At the PET-MAD-S 1.6 (machine-learned potential) level, Ag-site Pt (next to 2 Ag, 4 Al and 6 Zn) in Ag3Zn4Al2 (C2/m) (site fraction 1/12) shows an energy of substitution of -1.8 eV.

At the r²SCAN level, Ni substituting for Rh (8-fold site) in ScRh4Ga3 (R-3m) (1 in 16) shows an energy of substitution of 1.1 eV.